ordered HfS1.5Se0.5 in P3m1, #156, As_S (site 1 of 6), x_As = 4.17% by HSE06+D3(BJ) -> calculated widest band gap in the vicinity of the Fermi level 1.164 eV, calculated highest occupied to lowest unoccupied eigenvalue gap 0.000 eV